| formula | symmetry | case | theory | wavenumber below which modes carry 50% of the heat in a polycrystal with 100 nm grains [cm⁻¹] | wavenumber below which modes carry 90% of the heat in a polycrystal with 100 nm grains [cm⁻¹] |
|---|---|---|---|---|---|
| La(CN2)F | Cmcm | at 300 K | r2SCAN meta-GGA | 78 | 247 |
| BAsO3 | P21/c, #14 | absolute temperature 300 K | r2SCAN+rVV10 | 53 | 318 |
| InP3O9 | Cc, #9 | absolute temperature 600 K | r2SCAN meta-GGA | 51 | 506 |
| CaLaNiFeO6 | Pc, #7 | absolute temperature 300 K | r2SCAN+U | 70 | 377 |